the Ag-Co-Sn compound AgCo5Sn2 (space group Pm, monoclinic) was studied in DFT (LDA), where its Co-site bond length averaged over the 12 nearest neighbours equals 2.620 Å.
Within DFT-PBEsol, Ag3Co3Sn2 (space group Pm) is found to have a Co-site bond length averaged over the 12 nearest neighbours of 2.769 Å.